Calculated properties

* hexagonal gallium nitride, beryllium-beryllium pair (Be_Ga–Be_i), charge +1, atom: Be with 3 N at 1.59 to 1.77 Å and 1 Be at 1.90 Å, part of the defect: r2SCAN ΔSCF (remark: such values missed their lab check, which had only other elements; functionals differ on Be's initial-state shifts) initial-state part of the Be 1s shift (relative to Be on Ga's site at charge -1) 1.43 eV, final-state (screening) part of the Be 1s shift (relative to Be on Ga's site at charge -1) 0.09 eV
* amorphous In-Ga-Zn oxide (In:Ga:Zn = 4:1:1), H atom (of a hydroxyl; nearest O at 0.965 and 2.40 Å; its O has In at 2.28 Å (which has 6 O), In at 2.41 Å (6 O), In at 2.48 Å (6 O)) at interstitial H (charge +1; as a hydroxyl; nearest metals In at 2.7 Å, Zn at 2.7 Å, Zn at 2.8 Å, In at 2.8 Å and In at 2.9 Å): DFT-r2SCAN (remark: such values missed their lab check, which had only other elements; a learned potential made the glass) quadrupole coupling C_Q of ²H 0.309 MHz, field-gradient asymmetry η 0.04